Computed values

Calculations on the CuSn/amorphous HfO2 interface with r²SCAN with HSE06 band edges (remark: a learned potential made the glass; doubtful) yield a hole Schottky barrier of 3.56 eV.